* Sc₂AlInO₆ (Cm): PBEsol conduction-band effective mass 0.58 m₀
* PbGeC2 (P-4m2), neutral C vacancy, 32-atom cell, from the pure elements: revPBE+D3(BJ) (remark: doubtful: it includes the strain energy of another functional's geometry) defect formation enthalpy ΔHf 0.0 eV
* ordered PbS₀.₅Se₀.₅ (P4mm), (1 1 0) surface plane, 18.4 Å film: LDA (remark: doubtful: it includes the strain energy of another functional's geometry) γ_surf 0.3 J m⁻²
* Cs₂PdI₆ (I4/mmm), (1 0 0) surface plane, 8.9 Å film: r2SCAN γ_surf 0.1 J m⁻²
* L10 MnGa (P4/mmm), (110) surface, 5.6 Å film: PW91 net spin moment 1.2 μ_B/atom
* indium triphosphide (InP₃) (R3̄m), neutral missing indium atom (VIn), 32-atom cell, In-rich: PBE defect formation enthalpy ΔHf 2.4 eV
* CdZn₂Se₃ (P3m1): PBE lattice parameter a 4.150 Å, unit-cell edge length c 10.24 Å
* InGaSSe, germanium substitutional on gallium (GeGa) in a sheet, 1 in 9: PBEsol+D3 (remark: doubtful) total magnetic moment per cell 0.500 μ_B, largest local magnetic moment (spin contribution) 0.097 μ_B